{"formula": "a-Ga-Zn-O (cation ratio Ga:Zn = 2:1)", "case": "O atom (bonded to 2 Ga and 1 Zn at 1.80 to 1.99 Å) (the lower in coupling of 2 such), defect-free, quenched sample 3", "xc": "HSE06 on r2SCAN geometries", "remark": "such values missed their lab check; a learned potential made the glass", "¹⁷O quadrupolar coupling constant C_Q [MHz]": -5.16}
{"formula": "amorphous In-Ga-Zn oxide (In:Ga:Zn = 10:1:1)", "case": "O atom (neighbours In at 2.13 Å (which has 5 O), In at 2.20 Å (4 O), In at 2.23 Å (6 O), In at 2.36 Å (6 O); 3.44 Å from the defect) at an O vacancy holding one H (charge 0; as H on metal; the missing O was bonded to 4 In; nearest metals In at 1.9 Å, In at 2.0 Å, In at 2.5 Å, In at 2.9 Å and In at 4.1 Å)", "xc": "LAK on r2SCAN geometries", "remark": "not checked against measurements; a learned potential made the glass; it may ionize in a larger cell; this form is never the stable one in HSE06", "one-third of the trace of the ¹⁷O hyperfine tensor [MHz]": -54.3, "smallest-magnitude principal value of the ¹⁷O hyperfine tensor [MHz]": -45.9, "intermediate-magnitude principal value of the ¹⁷O hyperfine tensor [MHz]": -46.1, "¹⁷O HFC tensor principal value of greatest magnitude [MHz]": -70.9}
{"formula": "one H2 molecule on free-standing monolayer 1H-MoSe2 with O in place of one Se of the upper face", "xc": "HSE06-D3(BJ) on r2SCAN+rVV10 geometries", "remark": "r2SCAN+rVV10 missed its lab check on the few such cases measured", "physisorption adsorption energy at the upper-surface minimum, negative if favorable [eV]": -0.125}
{"formula": "wurtzite GaN", "sg": "P63mc", "case": "P on N's site next to interstitial N, charge 0, Cs symmetry, local vibrational mode: the highest of 4, shared by the defect's N and P", "xc": "RPBE at r2SCAN's lattice", "wave number within the harmonic approximation [cm⁻¹]": 991}
{"formula": "a-Ga-Zn-O (cation ratio Ga:Zn = 1:1)", "case": "O atom (bonded to 1 Ga and 3 Zn; 3.20 Å from the defect) at an O vacancy (charge +2; the missing O was bonded to 3 Ga; nearest metals Ga at 1.8 Å, Ga at 1.8 Å, Ga at 2.3 Å, Zn at 3.3 Å and Zn at 3.4 Å)", "xc": "LAK on r2SCAN geometries", "remark": "such values missed their lab check; a learned potential made the glass; includes a lasting rearrangement of the glass", "¹⁷O quadrupolar coupling constant C_Q [MHz]": -2.24}
{"formula": "CCCC(CF)O* → CCCC(C)O* + F* step on the (101) face of Al/Cu-terminated θ-CuAl₂", "xc": "harmonic transition-state theory on RPBE//rev-vdW-DF2", "remark": "a lower minimum than the products' lies just after the saddle; the barrier may be far too high, as the top wasn't joined to the reactant; no saddle, as the path falls straight to the products", "log₁₀(k_−1/s⁻¹), reverse step, per site with θ = 1 for each reacting adsorbate, T = 300 °C": -9.6}
{"formula": "Y on Hf's site in a stack of amorphous HfO₂ between TiN(001) electrodes", "case": "2.4 Å from the electrode's outer plane at interface 1, at a site bonded to 1 N + 5 O, 8.6×10¹³ per cm²", "xc": "LAK", "remark": "one site in one model; another form of the defect shifts it differently; only its sign was checked against measurements", "electron barrier shift (positive for an increase in effective work function) [eV]": 0.34}
{"formula": "ZB GaAs", "case": "Mo substituting for Ga (Mo_Ga), charge -1, atom: Mo with 4 As at 2.43 to 2.44 Å, part of the defect", "xc": "PBEsol ΔSCF on r2SCAN geometries", "remark": "such values missed their lab check, which had only other elements; one k-point can split like atoms by about 0.3 eV; less sure, as charge may have moved towards the hole", "Mo 3d core-level binding energy shift relative to interstitial Mo in charge state 0 [eV]": -0.32}
{"formula": "gas-phase protolysis WH2Cp2 + HBr → WHCp2Br + H2", "xc": "ωB97X-D3(BJ)", "distance between the W and H atoms of the reacting bond in the first reactant [Å]": 1.70, "W–H Mayer bond order in the first reactant (reacting bond)": 0.90, "Hirshfeld atomic charge on tungsten in reactant 1 [e]": 0.17, "r(H-Br) for the reacting bond of reactant 2 [Å]": 1.42, "Mayer bond order in reactant 2 of the H–Br bond involved in the reaction": 0.99}
{"formula": "amorphous In-Zn oxide (In:Zn = 5:1)", "case": "O atom (neighbours In at 2.08 Å (which has 6 O), In at 2.09 Å (5 O), Zn at 2.15 Å (5 O), Zn at 2.36 Å (5 O)), defect-free, quenched sample 3, 1 eV broadening, energy scale calibrated to ZnO's measured peak", "xc": "LAK with a full core hole on r2SCAN geometries", "remark": "such values missed their lab check; a learned potential made the glass", "oxygen K-edge XAS onset (0.25 Mb cross-section threshold) [eV]": 531.25, "intensity-weighted mean energy of the O K-edge absorption (528–548 eV) [eV]": 538.27, "O K-edge XANES peak energy (peak 1 of 3) [eV]": 533.0, "photon energy of O K-edge absorption peak 2 of 3 [eV]": 534.4, "O K-edge XANES peak position (peak 3 of 3) [eV]": 546.1}
{"formula": "reaction Si₃H₈* → SiH₃SiHSiH₃* + H* on Si-terminated TaSi₂(101̄2) precovered with 7.9 CH₃O per nm²", "case": "1.53 nm² cell", "xc": "r2SCAN+rVV10//rev-vdW-DF2", "remark": "the same calculation in rev-vdW-DF2 missed its lab check on clean surfaces' barriers; the layer has a lower arrangement that the search missed; the surface itself rearranges; counts from the reactant's rearranged layer; the top may be too high, as its layer is in a higher form than the reactant's; the search may have missed a lower arrangement of the layer; may include a further rebuilding of the surface; getting through the layer probably has a higher barrier; only an estimate, as no saddle converged; it binds differently on the clean surface; further bonds break past the saddle", "ΔETS relative to the clean surface (gas-phase reference for both) [eV]": 2.00}
{"formula": "(0001) face of beta-Si₃N₄ carrying 6.0 NH₂ sites and 6.0 NH sites per nm²", "case": "band of the N-H stretch of hydrogen-bonded NH2 bonded to Hf and Si (the higher in wavenumber of 2 such; one mode per cell) at the reacting site before the step N-HfCl2(NH2)* + NH3 → N-HfCl(NH2)2* + HCl (earlier: HfCl4 binds at N-H and loses Cl as HCl, then NH3 replaces the grafted group's Cl with NH2, releasing HCl), 1.5 nm² cell", "xc": "PBEsol", "avg. bond length (stretching bonds) [Å]": 1.036}
{"formula": "the gas-phase dissociative electron attachment e⁻ + S(OH)(OtBu) → S(OtBu) + OH⁻", "xc": "PBE0-D3(BJ)//ωB97X-D3(BJ)", "remark": "not checked against measurements", "minimum energy thermochemically required for the reaction at 0 K [eV]": 1.43}
{"formula": "sp²-hybridized amorphous BN", "case": "reaction B-N + HCl → B-Cl + H-N of one molecule with one B-N bond, at one 1.46 Å bond picked as typical, with the attacked B bonded to 3 N, and the leaving N to 3 B at angles of 121° and 129° to the bond", "xc": "rev-vdW-DF2 on r2SCAN+rVV10 geometries", "remark": "the same calculation in r2SCAN+rVV10 missed its lab check on reaction energies; the glass is a bond-switching model; the molecule splits at another bond first", "overall reaction energy from the free gas molecule and guest-free glass to the product (negative if downhill) [eV]": 0.19}
{"formula": "Langmuir–Hinshelwood step cyclo[C(CO)CHCHCHCH](a) + O(a) → cyclo[C(CO)CCHCHCH](a) + OH(a) over Pt(111)", "xc": "rev-vdW-DF2", "remark": "this method missed its lab check", "reaction barrier referenced to the separately adsorbed reactants [eV]": 1.49}
{"formula": "orthorhombic HfO₂", "sg": "Pca2₁, orthorhombic", "case": "Zr-O pair (Zr_Hf–Oᵢ), charge -1, spin 1/2, about C1 symmetry, nucleus: Hf with 7 O at 2.05 to 2.22 Å, 2.07 Å from the atom with the most spin", "xc": "r2SCAN on HSE06 geometries", "remark": "this charge is never the stable one; the electron may be partly the host's own; the isotropic part lacks core polarization", "A_iso(¹⁷⁷Hf) [MHz]": -11.5, "axial part (A∥ − A_iso)/2 of the ¹⁷⁷Hf hyperfine tensor [MHz]": -0.44}
{"formula": "the aqueous equilibrium [Ga(C10H12N2O8)]⁻ + H2O ⇌ [Ga(C10H12N2O8)(OH)]²⁻ + H⁺", "case": "ligand, in any protonation state: ethylenediaminetetraacetate", "xc": "PBE0-D3(BJ)/SMD//B3LYP-D4 with no outer waters and a literature proton hydration energy", "remark": "the same calculation in ωB97M-V/SMD missed its lab check; the method's mean absolute error on like measurements is 4.1 log units", "acid dissociation exponent at 25 °C": 14.0}
{"formula": "splitting of surface-bound Si₃H₈ into surface-bound SiH₃SiHSiH₃ and one hydrogen adatom on the Si termination of C54-TiSi₂(111) precovered with CH₃ at an areal density of 10.3 nm⁻²", "case": "1.36 nm² cell", "xc": "RPBE//rev-vdW-DF2", "remark": "the layer has a lower arrangement that the search missed; the surface itself rearranges; the layer rearranges into a lower form than its reference; may include a further rebuilding of the surface; the barrier may be too low, as DFT didn't follow the whole path", "TS energy vs. gas-phase reactant [eV]": 2.41}
{"formula": "gas-phase dissociative ionization e⁻ + HfF(NMe2)3 → HfF(NMe2)2 + NMe2⁺ (rearranged) + 2 e⁻", "xc": "ωB97M-V//ωB97X-D3(BJ)", "remark": "not checked against measurements", "minimum energy thermochemically required for the reaction at 0 K [eV]": 9.88}
{"formula": "ordered Hf₀.₅Zr₀.₅O₂", "sg": "P2₁, monoclinic", "case": "K substituting for Zr (K_Zr), an ordered alloy", "xc": "DD-RSH-CAM", "remark": "a charge may not be stable", "ZPL (e⁻ capture at q = -2) [eV]": 4.43, "Franck–Condon relaxation energy on electron trapping by the -2 charge state [eV]": 1.69, "average phonon energy for electron capture in charge state -2 [meV]": 63, "lower-bound Huang-Rhys factor for capture of an electron by the defect with charge -2": 26.9, "classical barrier for nonradiative electron capture in the -2 charge state [eV]": 1.11, "PL peak position for radiative electron capture by the -2 charge state [eV]": 2.74}
{"formula": "supported Mg cluster of 6 atoms on α-SiO₂(101) (cristobalite) with 4.9 single SiOH/nm²", "case": "lowest form found, unreacted with the surface", "xc": "HSE06+D3(BJ)//r2SCAN+rVV10", "remark": "the same calculation in r2SCAN+rVV10 missed its lab check; may include a change of the surface itself", "average adatom–adatom binding energy per atom of the cluster, isolated-adatom reference (positive = attractive) [eV]": 0.36, "Eb/n relative to isolated gas-phase atoms (positive = bound) [eV]": 0.67, "ΔE of fission into supported clusters of size 4 and 2 [eV]": 0.78}
{"formula": "NH2 adsorbed on AlN(10-10), with one NH2 on each top Al and one H on each top N", "case": "coverage 1.08 per nm², intact", "xc": "ωB97M-V//r2SCAN+rVV10", "remark": "not checked against measurements", "ΔE_ads (negative means binding) [eV]": -0.28}
{"formula": "shorted FeCAP made of (111)-oriented Pca21 Hf₀.₅Zr₀.₅O₂ and Ru(0001) electrodes", "case": "6 cation planes thick, ordered alloy, hcp Ru strained to fit the film, single domain, polarization counted from cubic fluorite, with Ga in place of all the outermost cations and 1/2 O removed for each outermost cation at its top interface, polarized away from the top interface", "xc": "r2SCAN+rVV10", "remark": "not checked against measurements", "top-interface CBO shift from the stoichiometric-interface value [eV]": 0.40}
{"formula": "amorphous mixed oxide of indium, gallium and zinc in the atomic proportions 2:3:1", "case": "O atom (neighbours Ga at 1.96 Å (which has 4 O), In at 2.22 Å (5 O), In at 2.27 Å (5 O), In at 2.30 Å (6 O); 2.42 Å from the defect) at an O vacancy (charge +2; the missing O was bonded to 4 In; nearest metals In at 2.2 Å, In at 2.4 Å, In at 2.6 Å, Ga at 2.7 Å and In at 2.8 Å)", "xc": "LAK ΔSCF on r2SCAN geometries", "remark": "not checked against measurements; a learned potential made the glass; without the cell's charged background, about 0.2 eV higher per unit of positive charge", "core-electron binding energy shift ΔCEBE of O 1s from the O mean in the defect-free film [eV]": 0.64}
{"formula": "reaction of H₃PO₄ with Hf(OH)₃–OHf(OH)₃ (model compound for HfO₂) that cleaves the Hf–O linkage in aqueous solution", "case": "1 further explicit water, etchant at 1 mol/L, a path on which the metal first binds the new group", "xc": "LC-ωPBE-D3(BJ)/SMD//B3LYP-D4", "remark": "this method missed its lab check; the change with temperature is unreliable; the metal has fewer neighbors than in many solids, so may react far more easily than its film; the metal may hold too few waters; ωB97M-V's barriers on metals are below measured ones; forms with a further bridge, which can be much lower, were left out", "log10 k (Eyring, per bond, k in s⁻¹, 80 °C, 1 M etchant)": 4.4, "log10 k (Eyring, per bond, k in s⁻¹, 160 °C, 1 M etchant)": 5.6}
{"formula": "gas-phase reaction [AlH2Me]2 → 2 AlH2Me", "xc": "ωB97M-V//PBE0-D3(BJ)", "remark": "not checked against measurements", "Gibbs free energy change of the reaction at 500 K and 1 bar [kJ mol⁻¹]": 51, "Gibbs free energy change of the reaction at 700 K and 1 bar [kJ mol⁻¹]": 16}
{"formula": "cubic MgO", "sg": "Fm3̄m, cubic", "case": "Ga-vacancy pair (Ga_Mg–v_O), charge 0, spin 1/2, about C4v symmetry, nucleus: O with 6 Mg at 2.10 to 2.11 Å, 4.51 Å from the atom with the most spin, mean of 4 alike", "xc": "HSE06", "isotropic ¹⁷O hyperfine constant A_iso [MHz]": -28.2, "anisotropic part b of the ¹⁷O hyperfine interaction (A∥ = a_iso + 2b) [MHz]": -2.94, "Voronoi spin population of the atom [electrons]": 0.023, "s contribution to the site's PAW-sphere spin magnetisation [electrons]": 0.003, "p-orbital spin population in the atom's PAW sphere [electrons]": 0.013}
{"formula": "amorphous-phase InGaZnO₄", "case": "reaction In-O + H2S → In-SH + H-O of one molecule with one In-O bond, at one 2.23 Å bond picked for a low transition state, with the attacked In bonded to 6 O, and the leaving O to 1 Ga, 2 Zn and 1 In at angles of 95°, 123° and 126° to the bond, in the product", "xc": "r2SCAN+rVV10", "remark": "a learned potential made the glass; other bonds change too; the molecule falls apart with no barrier", "atoms-in-molecules (AIM) charge on the In undergoing attack [e]": 1.86, "Bader charge of the leaving oxygen [e]": -1.27, "AIM charge on the sulfur atom from the reactant molecule [e]": -0.46, "transferred-H Bader charge [e]": 0.61}
{"formula": "a-Ga-Zn-O (cation ratio Ga:Zn = 5:1)", "case": "Ga atom (bonded to 5 O; 3.25 Å from the defect) at interstitial H (charge -1; as H on metal; nearest metals Ga at 1.6 Å, Zn at 2.2 Å, Zn at 2.8 Å, Ga at 2.9 Å and Ga at 3.0 Å)", "xc": "LAK on r2SCAN geometries", "remark": "such values missed their lab check; a learned potential made the glass; usually not the lowest form at this charge", "⁷¹Ga quadrupolar coupling constant C_Q [MHz]": 20.4}
{"formula": "a-In-Ga-O (cation ratio In:Ga = 3:1)", "case": "O atom (bonded to 3 In; 2.65 Å from the defect) at interstitial H (charge -1; as a hydroxyl; nearest metals In at 2.3 Å, In at 2.4 Å, In at 2.7 Å, In at 2.9 Å and In at 2.9 Å)", "xc": "r2SCAN", "remark": "not checked against measurements; a learned potential made the glass; metals trap two of the electrons, and in HSE06 such forms are almost never as stable as charge +1; without the cell's charged background, about 0.2 eV higher per unit of positive charge; with the core hole its sign may differ", "O 1s BE shift (initial state only) vs. mean O BE of the defect-free film [eV]": -0.11, "initial-state ΔBE(O 1s) vs. the same atom without the defect [eV]": 0.06}
{"formula": "bare (100) face of Si with tilted dimers in p(2×2) periodicity", "case": "one impact of a neutral 25 eV Br atom, incident along the normal, on a line that passes 1.79 Å from Si at the top and 0.84 Å from Si 1.4 Å below the top, slab at 0 K, depths below the host's highest atom, negative above it", "xc": "r2SCAN molecular dynamics", "remark": "one trajectory, not a mean", "projectile–nearest-atom separation at 41.1 fs [Å]": 1.91, "projectile–nearest-atom separation at 50.6 fs [Å]": 1.87, "projectile–nearest-atom separation at 166.2 fs [Å]": 2.40, "projectile–nearest-atom separation at 361.2 fs [Å]": 2.89, "projectile–nearest-atom separation at 511.2 fs [Å]": 2.64, "projectile–nearest-atom separation at 694.2 fs [Å]": 2.29}
{"formula": "amorphous mixed oxide of indium, gallium and zinc in the atomic proportions 1:4:1", "case": "O atom (neighbours Ga at 1.83 Å (which has 4 O), Ga at 1.90 Å (5 O), Zn at 2.20 Å (5 O)), defect-free, quenched sample 4, rearranged to a lower form, 1 eV broadening, energy scale calibrated to ZnO's measured peak", "xc": "LAK with a full core hole on r2SCAN geometries", "remark": "such values missed their lab check; a learned potential made the glass", "oxygen K-edge XAS onset (0.25 Mb cross-section threshold) [eV]": 532.19, "intensity-weighted mean energy of the O K-edge absorption (528–548 eV) [eV]": 538.44, "O K-edge XANES peak energy (peak 1 of 2) [eV]": 534.9, "photon energy of O K-edge absorption peak 2 of 2 [eV]": 539.8}